Calculated properties

crystal	symmetry	case	functional	remark	result	observed
L11 NiCu	R-3m	neutral Cu vacancy, 32-atom cell, Cu-rich	PBEsol	-	E_f 1.51 eV	-
corundum-type Ti2O3	R-3c	-	r²SCAN	doubtful	near-Fermi-level density of states (DOS, window half-width ≈ 0.4 eV) 0.419 states/eV per atom	-
monoclinic WMo5	P2/m	(100) surface, 5.4 Å film	PBEsol	-	surface energy σ 3.47 J m-2	-
trigonal ordered W0.5Mo0.5Se2	P-3m1	Sb incorporated on the Se sublattice (site 2 of 4), 1 in 24	MACE-MPA-0+D3(BJ) (machine-learned potential)	-	ΔE_sub 1.77 eV	-
TiGaCl6	-	sheet	PBE	-	a-axis length 6.273 Å; z_max − z_min of the atomic positions 2.748 Å	-
monoclinic Ga2GeSiO7	Cm	(010) surface, 12.2 Å film	PBE	-	surface energy σ 1.37 J m-2	-
tetragonal CdP2	I4122	-	PET-OMat-S+D3(BJ) (machine-learned potential)	-	bulk modulus B 48 GPa	-
AlCl3	-	Se incorporated on the Cl sublattice in a sheet, under +1% of biaxial strain in its plane, 16.7% Se	PBEsol+D3(BJ)	doubtful	electron affinity χ 6.29 eV	-
trigonal FeNiTe2	P-3m1	(11-20) surface, 5.8 Å film	PBE+rVV10L	doubtful	vacuum work function 4.61 eV	-
trigonal TaWS2Se2	P3m1	Br incorporated on the S sublattice (next to 3 Ta), 1 in 8	PBE+D3(BJ)	-	near-Fermi-level density of states (DOS, window half-width ≈ 0.4 eV) 0.255 states/eV per atom	-
wurtzite AlP	-	-	GFN1-xTB (tight binding)	-	volume per atom 21.5 Å³ per atom	-
rutile-type CrO2	-	(001) surface, 4.4 Å film	PBE	-	mean nearest-neighbour distance 1.693 Å; vertical distance between the film's topmost and bottommost nuclei 3.708 Å; shortest interatomic distance d_min 1.638 Å	-
trigonal ordered W0.5Mo0.5N	P3m1	S incorporated on the N sublattice (site 1 of 8), 12.5% S	PBEsol	-	near-Fermi-level density of states (DOS, window half-width ≈ 0.4 eV) 0.467 states/eV per atom	-
monoclinic In2AlGaO6	Cm	-	PBEsol	-	mixing energy relative to InGaO3 and InAlO3 in the C2/m structure 3.743 meV/atom	-
triclinic SnSi5C4Ge2	P1	neutral native Si interstitial, 24-atom cell	r2SCAN+rVV10	-	near-Fermi-level density of states (DOS, window half-width ≈ 0.4 eV) 0.112 states/eV per atom	-
trigonal CSi3	P3m1	(11-20) surface, 3.4 Å film	PW91	-	computed minimum vertical band gap 0.176 eV	-
monoclinic InAl2GaAs3Sb	Cm	-	SevenNet-l3i5+D3(BJ) (machine-learned potential)	-	isotropic shear modulus μ (Hill approximation) 24.49 GPa; Hill Young's modulus EH 64.68 GPa; highest Γ-point phonon frequency of the simulation cell 346.3 cm⁻¹; mixing energy relative to InGa3As3Sb and InAl3As3Sb in the Cm structure 9.377 meV/atom; VRH Poisson's ratio 0.321; Vickers hardness HV from an empirical formula 3.698 GPa	-
trigonal HfSeTe	P3m1	sheet, 3 layers	PBE+D3(BJ)	doubtful	vacuum work function 4.85 eV	-
monoclinic In2AlN2P	Cm	-	PBEsol	-	volume per atom 16.8 Å³ per atom	-
orthorhombic TaNbAsP	Imm2	(010) surface, 6.8 Å film	PBEsol	-	surface energy σ 2.70 J m-2	-
rhombohedral MgSnSTe	R3m	As incorporated on the S sublattice, 1 in 13	LDA	-	ΔE_sub 1.36 eV	-
orthorhombic MgZn2Te3	Imm2	(100) surface, 8.7 Å film	r²SCAN	-	E_vac − E_VBM 5.67 eV	-
Co3Ge2	P-6m2	(11-20) surface, 3.9 Å film	PBEsol	-	vacuum work function 4.86 eV	-
MgZnO2	P3m1	N substituting for O (site 1 of 8), 4.17% N	PBEsol	-	M_tot per cell 1 μ_B; maximum site-projected spin moment 0.499 μ_B	-
orthorhombic MgHfTiO5	Amm2	-	SCAN	-	reciprocal of the direction-averaged inverse hole effective mass 2.999 m0	-
monoclinic SnNb2S6	C2/m	sheet, 2 layers	PBE+D3(BJ)	-	vacuum work function 5.58 eV	-
hexagonal graphite (C)	-	sheet, 4 layers	optB88-vdW	doubtful: the gap is so narrow that the bands may be crossed or inverted	computed minimum vertical band gap 0.022 eV	bulk C (diamond): smallest direct gap = 7.3 eV (E0' transition)
In2PAs	P3m1	(11-20) surface, 4.2 Å film	HSE06@PBE	-	electron affinity χ 3.33 eV	-
hexagonal CoCu	P-6m2	(11-20) surface, 8.7 Å film	MACE-MPA-0 (machine-learned potential)	-	surface energy σ 1.82 J m-2	-
GaAlN2	R-3m	(11-20) surface, 4.4 Å film	PBEsol	-	mean nearest-neighbour distance 2.013 Å; vertical distance between the film's topmost and bottommost nuclei 2.929 Å; shortest interatomic distance d_min 1.971 Å	-
zinc-blende BP	F-43m	(110) surface, 16.0 Å film	PBEsol	-	surface energy σ 2.22 J m-2	-
WGeSi	I4mm	-	MACE-MPA-0 (machine-learned potential)	-	isotropic shear modulus μ (Hill approximation) 149.7 GPa; Hill Young's modulus EH 364.1 GPa; C11 388.1 GPa; C12 154.4 GPa; C13 107.2 GPa; C33 409.3 GPa	-